Simulation summary

(1 0 0)-oriented Y4GeO8 surface (Pnma), top layer 2 O, then Y and Ge
functional: r2SCAN
isotropic surface stress f (tensile positive): -0.6 N/m

(1 0 0)-oriented RbC2N7O6 surface (P-1), top layer half a layer of O, then O
functional: r2SCAN
isotropic surface stress f (tensile positive): 0.1 N/m